We ran HISS on an As dangling bond backed by one each of As, Ga and In, with a NH$_2$ group added, near the interface of Al$_2$O$_3$ on As-terminated In$_{0.5}$Ga$_{0.5}$As(001) (1.3 Å inside In$_{0.5}$Ga$_{0.5}$As from interface 2, where its bottom As-terminated (001) surface meets Al$_2$O$_3$) (remark: one site in one model; a metastable level in HSE06; a lower structure may be missing; the passivant also bonds to other atoms; the defect moves or rebonds away from this site; its depth differs with its charge; the same calculation in HSE06 missed its lab check) and found that its trap energy E$_T$ − E$_V$ for the -1/-2 transition, with respect to the In$_{0.5}$Ga$_{0.5}$As valence band is 0.81 eV.